Computed values

CaLi₂NiS₃ [#160] | DFT (r2SCAN) (remark: the magnetic order is undecided) | maximum on-site magnetic moment 1.49 Bohr magnetons | magnetic polarization J 0.20 T | energy of the lowest non-ferromagnetic order relative to the ferromagnetic state 0.0 meV per magnetic atom
Al₅N₄ [#36] | DFT (r2SCAN) | density 3.11 g/cm^3 | decomposition energy ΔEd (compound minus competing phases) 119 meV/atom | cohesive energy per atom 5.46 eV atom⁻¹ | DOS(EF) 0.06 per eV per atom
Hf₃Ni₈Zn₅ [#221] | DFT-PBEsol | atomic volume 12.9 Å3/atom
Hf₄NZr₃ [#176] | DFT (r2SCAN) | total magnetic moment per atom 0.00 μ_B/atom
C₃NbTa₂ [#71] | r2SCAN+DMFT at 600 K with a fixed double counting | spectral weight on magnetic ions normalised to the total at the poorer edge of the DMFT energy gap, assigned 0 if there is no gap or a broad band sets it 0.00 %
As₂Cd₂Sn [#164], (011̄1) face | r2SCAN+rVV10 | workfunction 4.01 eV
Cr₂GeZn [#123] | DFT (r2SCAN) | E_f 0.01 eV atom⁻¹
Fe₃Ni₃O₈ [#166], transition: Curie | r2SCAN linear response, Monte Carlo | linear-response Curie temperature TC 799 K
Cu₂La₂O₅ [#84] | r2SCAN+U | shear elastic modulus 53 GPa | Young's modulus E 141 GPa
S₂Se₅Sr₈ [#139] | r2SCANh (remark: the crystal is unstable) | reaction energy for release of solid selenium 4.72 eV per Se atom
BIrMn [#26] | DFT (r2SCAN) | total magnetic moment per atom 0.15 μ_B/atom
Ni2Pd11Sb2 [C2/m], double counting: fixed, bands: r2scan, kelvin: 600 | r2SCAN+DMFT at 600 K with a fixed double counting, paramagnetic | band gap of the paramagnetic state from DMFT 0.0 eV | DMFT long-time local moment along one axis in the paramagnetic state, maximum over sites 0.75 Bohr magnetons | largest equal-time local moment ⟨m_z²⟩^(1/2) from dynamical mean-field theory (DMFT) 1.03 Bohr magnetons
BY₄ [#63] | DFT (r2SCAN) (remark: the magnetic order is undecided) | total magnetic moment per atom 0.48 μ_B/atom
Al₁₆Fe₄Nb₃Ti [#123] | DFT (r2SCAN) | atomic volume 14.7 Å3/atom
In2SiO5 [P21/c] | DFT (r2SCAN) | atomic volume 11.6 Å3/atom
Cu3In2Ga3P2S6 [P-4m2] | r2SCAN+rVV10 | shear elastic modulus 35 GPa | Young's modulus E 92 GPa
Cs₅Ge₂S₆Te [#14] | DFT (r2SCAN) | density 3.60 g/cm^3 | decomposition energy ΔEd (compound minus competing phases) 11 meV/atom | cohesive energy per atom 3.35 eV atom⁻¹
YInTiO5 [Pbam] | DFT (r2SCAN) | E_f -2.98 eV atom⁻¹
Ni₂O₆Te [#149] | DFT (r2SCAN) | total magnetic moment per atom 0.00 μ_B/atom
Cd₄Hg₃I₂Te₆ [#8] | G0W0@r2SCAN (with r2SCAN's spin-orbit coupling added) | calculated min. direct gap (G0W0, incl. SOC) 1.71 eV | calculated G₀W₀+SOC gap difference Eg(direct) − Eg(fundamental) 0.00 eV
AlB₃CoHO₈ [#11] | DFT (r2SCAN) | E_f -2.23 eV atom⁻¹
BaCuFeO₅Tm [#99], couplings: orders-hse06, transition: Néel, kelvin: 300 | UppASD on a fit to orders in HSE06 | highest magnon frequency at 300 K 74.4 THz | linewidth of the highest spin-wave mode at T = 300 K 3.9 THz | antiferromagnetic ordering temperature T_N taken for the spin dynamics 732 K
Sc₂Se₅Sn [#12] | r2SCAN+rVV10 | atomic volume 25.4 Å3/atom
GaMn₃Sn₄Zr₃ [#194] | DFT (r2SCAN) | density 7.62 g/cm^3 | decomposition energy ΔEd (compound minus competing phases) -34 meV/atom | cohesive energy per atom 4.31 eV atom⁻¹ | DOS(EF) 0.42 per eV per atom